Simulation summary

Crystal & Symmetry & Theory & Hole mass (harmonic mean over directions) [m_e] \\
\hline
Zr₂TiSe₃H₃I₃ & Cm & MS-B86bl & 0.887 \\